Simulation summary

At the r2SCAN molecular dynamics level, the recoil ejection of Pt from the surface of adsorbate-free Pt(100) (Pt PKA (outermost, 8 Pt–Pt bonds to the surface), E_PKA = 7.418 eV at 0° to the outward normal, 1.23 nm² cell, 0 K, 1 trajectory) shows an outward z-displacement of Pt at time 214.26 fs of 3.53 Å and an outward z-displacement of Pt at time 286.26 fs of 4.04 Å.